[rev-vdW-DF2] bare tetragonal SrTiO3(001), SrO-ended, ordered monolayer of the alcohol C10H5F17O (R-OH → RO* + H*, R = 1H,1H,2H,2H-perfluorodecyl, H* on a surface anion), 2-molecule cell, 2.2 molecules/nm²: number of gauche bonds in the tails = 1 per cell, mean number of bonds to the surface = 3 per molecule, mean bond length from the molecule's O to the surface's Sr = 2.57 Å, mean bond length from the molecule's F to the surface's Sr = 2.93 Å
[ωB97X-D3(BJ)] the reactant complex of the gas-phase ligand exchange TiHBr3 + BH3 → TiH2Br2 + BH2Br, singlet: entropy at 298 K and 1 bar relative to the separated reactants = -159.4 J/(mol K), Ti-B distance (additional bond between the two reactants) = 2.11 Å, Ti-B Mayer bond order (additional bond between the two reactants) = 0.73, Ti-H distance (additional bond between the two reactants) = 1.93 Å, Ti-H Mayer bond order (additional bond between the two reactants) = 0.29, H-B distance (additional bond between the two reactants) = 1.26 Å
[RPBE on rescaled rev-vdW-DF2 geometries] subsurface interstitial H under the Si-terminated MnP-type RhSi(011) surface, axes b < a < c, weakest-bound atom of a 10.1 H atoms/nm² adlayer (8 per cell), rest left on the surface, most stable site 2.15–4.3 Å below the surface (remark: the same calculation in rev-vdW-DF2 missed its lab check on pure metals): energy relative to H on the surface = 1.08 eV
[DD-PBE0 on HSE06 geometries] monoclinic ZrO2 (space group P21/c, monoclinic), complex of oxygen-site fluorine and zirconium-site niobium, charge 0, spin 1, on the O site with 3 Zr at a mean 2.09 Å, about C1 symmetry, nucleus: Zr with 7 O at 2.06 to 2.27 Å, 3.38 Å from the atom with the most spin: net spin on the atom (in its Voronoi cell) = 0.010 electrons
[r²SCAN on r²SCAN+rVV10 geometries] adsorbate-free Co(0001), O atom (bonded to H and C, and to Co of the surface) of intact adsorbed CF3COOH, at a coverage of 1.19/nm²: Bader charge of O (ground state) = -1.19 e, Bader charge of O (with the core hole, counting its charge) = -0.76 e, adsorbate's gain of Bader electrons with the core hole (which overstates the charge transfer) = 0.58
[DD-RSH-CAM] rhombohedral LaAlO3 (space group R-3c), Gd on Al's site: distance from the Gd atom to its nearest neighbour, O (charge +1) = 2.14 Å, displacement of the Gd atom from the lattice site (charge +1) = 0.09 Å, distance from the Gd atom to its nearest neighbour, O (charge 0) = 2.14 Å, displacement of the Gd atom from the lattice site (charge 0) = 0.00 Å
[r²SCAN+rVV10 on r²SCAN geometries] initially bare monoclinic HfO2(-111), then modified (O replaced by 2 F: 3.1 per nm²), recoil ejection of HfF from the surface, kick along the outward normal to the group HfF as a whole with ligands that it shared with its neighbours, which has 4 Hf-O, 2 Hf-F and 1 F-Hf bonds to the surface and whose Hf lies 1.78 Å below the highest atom, 1.31 nm² cell at 0 K (remark: not checked against measurements): frozen-atom removal energy (to take neutral HfF far away with every atom frozen) = 22.34 eV
[HSE06-D3(BJ)//r²SCAN+rVV10 with a CCSD(T) cluster correction] β-Si3N4(10-10) with surface group densities of 4.5 nm⁻² for NH2 and 4.5 nm⁻² for NH, etch step (*N)3SiF + HF(g) + NH3(g) → (*N)2SiF2 + *NH + NH3(g) (HF breaking the Si-N back bond, with NH3 as the proton's relay), simulation box with 1.32 nm² in-plane area (remark: r2SCAN+rVV10 missed its lab check on barriers): activation barrier (from the adsorbed state) = 1.30 eV, transition-state energy (relative to the separated reactants) = 0.08 eV, reverse barrier (from the adsorbed products) = 0.76 eV